First-principles data

We ran r2SCAN+D3(BJ) on monoclinic Al$_4$GaP$_2$As$_3$ (space group Cm) (remark: doubtful: it includes the strain energy of another functional's geometry) and found that its energy of formation is -0.61 eV/atom. When orthorhombic TiPt$_5$ (space group Cmmm) is calculated with TM (remark: doubtful: it includes the strain energy of another functional's geometry), the energy of formation is -0.61 eV/atom. When monoclinic CaTaNb$_2$O$_8$ (space group Cm) is calculated with DFT (PBEsol), the energy of formation is -2.81 eV/atom. When Mn2Fe3Co6Ge (space group Immm) is calculated with DFT (r2SCAN), the energy of formation is -0.24 eV/atom. When orthorhombic Sc$_2$Cu$_4$Al$_5$Ga (space group Cmmm) is calculated with hybrid DFT (HSE06), the energy of formation is -0.37 eV/atom. We ran optB88-vdW on Sc5CN4 (space group I4/m) (remark: doubtful: it includes the strain energy of another functional's geometry) and found that its energy of formation is -1.87 eV/atom. We ran DFT (PBEsol) on monoclinic LaRuSn (space group C2/m) and found that its energy of formation is -0.57 eV/atom. We ran vdW-DF2 on trigonal Mn$_3$Rh$_2$Pt (space group P$\bar{3}$m1) (remark: doubtful: it includes the strain energy of another functional's geometry) and found that its energy of formation is -0.26 eV/atom.